Simulation summary

We ran r2SCAN+rVV10 on the reaction Se-Se + HCl → Se-Cl + H-Se of one molecule with one Se-Se bond in As2Se3 glass (at one 2.36 Å bond picked for a low transition state, with the attacked Se bonded to 1 Se and 1 As, and the leaving Se to 1 Se and 1 As at an angle of 99° to the bond, in the product) (remark: a learned potential made the glass) and found that its distance from the attacked Se to the leaving Se is 3.19 Å, its distance from the attacked Se to the molecule's Cl is 2.23 Å, its distance from the molecule's Cl to the transferred H is 2.56 Å and its distance from the leaving Se to the transferred H is 1.47 Å.